First-principles data

Within HSE06 at r²SCAN's lattice, a Ti atom occupying a Si lattice site next to a H interstitial defect (Ti_{Si}–H_{i}) in 4H-SiC (polytype 4H, total charge Q = -1, local symmetry Cs) is found to have a H-Ti bond distance at the defect site of 1.735 Å.